Simulation summary

## Mg2BN2Br, (010) thin film, about 10 Å thick
DFT (r2SCAN) results
E_vac − E_CBM: 2.5 eV

## CuMnSnSe4 [Imma], neutral V_Cu, 28-atom cell, from the pure elements
GAM results
remark: doubtful: it includes the strain energy of another functional's geometry
defect formation enthalpy ΔH_f: 0.0 eV